Simulation summary

tetragonal Ca₂RuRh₃Si₄ (P4̄m2) / SCAN / density of states within about 0.4 eV of the Fermi level 0.363 states/eV per atom
rhombohedral GaAl₂BAs₄ (R3m), neutral As antisite on the Al site (AsAl) (site 2 of 2), 32 atoms per supercell / HSE06 / computed gap between filled and empty levels 0.000 eV
tetragonal InAl₃As₄ (P4̄m2), neutral In antisite on the As site (InAs) (site 2 of 5), 32-atom supercell, elemental reference states / r2SCAN / formation energy 2.83 eV
orthorhombic K₃Cu₂O₄ (Cmcm) / HSE06 / computed gap between filled and empty levels 1.826 eV / largest spin moment on one atom 0.680 μB
tetragonal LaSc₂In₃ (P4/mmm), Sc-site Ta (TaSc), site fraction 1/8 / PET-OMat-S (machine-learned potential) / substitution energy 2.20 eV
Ba2Au6Ge3 (P31m), neutral Ge-on-Au antisite (4-fold site), 33-atom cell, from the pure elements / r2SCAN / formation energy 0.13 eV
monoclinic Y₂Al₃S₆ (C2) / PBEsol / formation energy -1.28 eV/atom
monoclinic PbSnS₂ (C2/m) / HSE06 (remark: doubtful: it includes the strain energy of another functional's geometry) / formation energy -0.46 eV/atom
orthorhombic Ir₃CoSi₂(110) (Pmc2₁), 10.4 Å slab / SevenNet-l3i5 (machine-learned potential) / surface energy 2.26 J/m2
Ti2VC2 (C2/m), (001) surface, 5.5 Å film / r2SCAN / surface energy 2.61 J/m2
LaZn2Al2 (I4/mmm) / AM05 / density of states within about 0.4 eV of the Fermi level 0.320 states/eV per atom
tetragonal Hf₄ZnGa (P4/mcc) / PET-OMat-S (machine-learned potential) / lowest optical phonon at the zone centre (negative if imaginary) 66.72 cm⁻¹
orthorhombic CoPt₅(100) (Cmmm), 7.7 Å slab / HSE03 (remark: doubtful: the cells may be in different spin or electronic states, so their differences needn't come from the stated change) / density of states within about 0.2 eV of the Fermi level 0.609 states/eV per atom / spin polarisation near the Fermi level 5.29 % / largest spin moment on one atom 2.609 μB
rutile germanium dioxide (P4₂/mnm), Ge-site Te (TeGe), Te doping level: 6.25% / HSE06 / computed widest gap near the Fermi level 1.980 eV / computed gap between filled and empty levels 1.980 eV; vs lab value: undoped GeO2 (rutile, P42/mnm): band gap 4.68 eV
rhombohedral Co₃GaAl₃ (R3̄m), Ga-site Zn (ZnGa), site fraction 1/4 / r2SCAN / density of states within about 0.4 eV of the Fermi level 0.414 states/eV per atom / spin polarisation near the Fermi level 25.40 % / net spin moment of the cell 3.952 μB / largest spin moment on one atom 0.422 μB
orthorhombic Mg₂In₅Bi (Pbam), neutral Mg monovacancy (VMg), 32-atom supercell, elemental reference states / HSE06 (remark: doubtful: it includes the strain energy of another functional's geometry) / formation energy 0.32 eV
cubic VCo₃ (Pm3̄m), vanadium-site Bi (Bi_V), site fraction 1/8 / PET-OMAD-S (machine-learned potential) / substitution energy 2.92 eV
monoclinic Ti₂Ta₂C₃ (C2/m) / PET-OMAD-S (machine-learned potential) (remark: without LO-TO splitting) / highest zone-center phonon frequency 706 cm-1
tetragonal MgZnSi₂P₄ (I4̄), P-site As (AsP), site fraction 1/16 / DD-PBE0 / computed widest gap near the Fermi level 1.923 eV / computed gap between filled and empty levels 1.923 eV
Ga2AlN2As (P3m1) / HSE06 / bulk modulus 131 GPa
tetragonal TaNb₂Ge₂(100) (P4/mbm), 3.4 Å slab / r²SCAN+SOC / work function 4.34 eV
cubic NaReF₆ (Fm3̄m) / PBEsol / density of states within about 0.2 eV of the Fermi level 0.968 states/eV per atom / spin polarisation near the Fermi level 100 % / shear modulus (Hill average) 8.37 GPa / Young's modulus (Hill average) 22.22 GPa / elastic constant C11 52.22 GPa / elastic constant C12 6.14 GPa
CsRbLi2Se2 (P4mm), neutral Se vacancy (site 2 of 2), 48-atom cell, from the pure elements / LDA (remark: doubtful: it includes the strain energy of another functional's geometry) / formation energy 4.38 eV
Ti3MoAl2 (P-3m1) / MACE-MPA-0 (machine-learned potential) / volume 15.8 Å³/atom